{"formula": "Y2ZnIn", "sg": "Fm-3m", "case": "+0.5% biaxial strain in the (110) plane", "xc": "CHGNet 0.3.0 (machine-learned potential)", "strain energy per atom [meV per atom]": 0.158, "avg. in-plane stress (+ = tension) [GPa]": 0.193}
{"formula": "GeS2", "sg": "I-42d, no. 122", "case": "(001) plane strained biaxially by +3%", "xc": "LDA", "remark": "doubtful: it relaxed to a cell whose proportions differ from the given one's by over 8%", "strain energy per atom [meV per atom]": 0.994, "avg. in-plane stress (+ = tension) [GPa]": 0.314}
{"formula": "Sc2Se3", "sg": "Immm, no. 71", "case": "+0.5% strain applied along the [010] axis", "xc": "LAK", "strain energy per atom [meV per atom]": 0.184, "longitudinal stress in uniaxial tension (+) or compression (−) [GPa]": 0.647}
{"formula": "ordered K0.4Li0.6I", "sg": "C2/m, no. 12", "case": "applied [001]–[010] shear of +1.8%", "xc": "GGA-PBEsol", "strain energy per atom [meV per atom]": 0.249, "shear component of the stress tensor [GPa]": 0.133}
{"formula": "MgSO4", "sg": "I-4, no. 82", "case": "+1% strain applied along the [001] axis", "xc": "GGA-PBEsol", "strain energy per atom [meV per atom]": 0.038, "longitudinal stress in uniaxial tension (+) or compression (−) [GPa]": 0.162}
{"formula": "AgCu2AuSn2", "sg": "I4mm, no. 107", "case": "applied [110]–[001] shear of +3.6%", "xc": "PET-OMat-S (machine-learned potential)", "strain energy per atom [meV per atom]": 1.754, "shear component of the stress tensor [GPa]": 0.718}
{"formula": "CaNiF6", "sg": "R-3, no. 148", "case": "+4.5% strain applied along the [1-100] axis", "xc": "AM05", "strain energy per atom [meV per atom]": 0.662, "longitudinal stress in uniaxial tension (+) or compression (−) [GPa]": 0.956}
{"formula": "Al4P2AsSb", "sg": "R3m", "case": "+3% biaxial strain in the (0001) plane", "xc": "LDA", "strain energy per atom [meV per atom]": 19.22, "avg. in-plane stress (+ = tension) [GPa]": 4.377}
{"formula": "Ba3MoO6", "sg": "C2/m, no. 12", "case": "(010) plane strained biaxially by -1%", "xc": "r²SCAN+D3(BJ)", "strain energy per atom [meV per atom]": 1.823, "avg. in-plane stress (+ = tension) [GPa]": -1.778}
{"formula": "Sr2AsCl", "sg": "R-3m, no. 166", "case": "(0001) plane strained biaxially by +2%", "xc": "r²SCAN+rVV10", "strain energy per atom [meV per atom]": 5.082, "avg. in-plane stress (+ = tension) [GPa]": 1.300}
{"formula": "BaSrCuO2Se", "sg": "I4/mmm, no. 139", "case": "+1.5% (001) biaxial strain, out-of-plane dimension fixed", "xc": "PET-MAD-S 1.6 (machine-learned potential)", "strain energy per atom [meV per atom]": 5.765, "avg. in-plane stress (+ = tension) [GPa]": 3.144}
{"formula": "GeSiN2O", "sg": "Cm, no. 8", "case": "(001) plane strained biaxially by +0.5%", "xc": "r²SCAN", "strain energy per atom [meV per atom]": 0.444, "avg. in-plane stress (+ = tension) [GPa]": 1.416}
{"formula": "CdIn2SnO6", "sg": "R3, no. 146", "case": "-1.5% strain applied along the [1-100] axis", "xc": "LDA", "strain energy per atom [meV per atom]": 1.605, "longitudinal stress in uniaxial tension (+) or compression (−) [GPa]": -2.725}
{"formula": "AlB2-type VB2", "sg": "P6/mmm", "case": "+1.5% uniaxial strain along [0001]", "xc": "MACE-MPA-0 (machine-learned potential)", "strain energy per atom [meV per atom]": 2.407, "longitudinal stress in uniaxial tension (+) or compression (−) [GPa]": 6.478}
{"formula": "TiSiC2", "sg": "P63mc, no. 186", "case": "(10-10) plane strained biaxially by -3%", "xc": "rMS-RPBEl", "strain energy per atom [meV per atom]": 23.12, "avg. in-plane stress (+ = tension) [GPa]": -10.43}
{"formula": "NaAlAsH", "sg": "P63mc, no. 186", "case": "-2% strain applied along the [11-20] axis", "xc": "GGA-PBEsol", "strain energy per atom [meV per atom]": 2.030, "longitudinal stress in uniaxial tension (+) or compression (−) [GPa]": -1.772}